crystal	method	result
free-standing 2H-WSe<sub>2</sub> monolayer with Ni at the W site	rev-vdW-DF2	stable charge state at midgap Fermi level 0.00 e
adatom of H on free-standing monolayer WS2 (2H) under 4% biaxial tension	dielectric-dependent range-separated hybrid r²SCAN	stable charge state at midgap Fermi level 1 e; upper end of the range of stable charges 1 e; smallest stable q (signed) 0.00 e
in-plane C_S + V_S pair in a suspended 2H-MoS<sub>2</sub> monolayer	r²SCAN+rVV10	stable charge state at midgap Fermi level 0.00 e